crystal & symmetry & theory & remark & excess enthalpy over a mechanical mixture of Pm$\bar{3}$ Zr$_{6}$InBi and Pm$\bar{3}$ Zr$_{6}$InSb [meV atom⁻¹] \\
\hline
Zr12In2BiSb & Fm-3 & optB88-vdW & doubtful: it includes the strain energy of another functional's geometry & -4.283 \\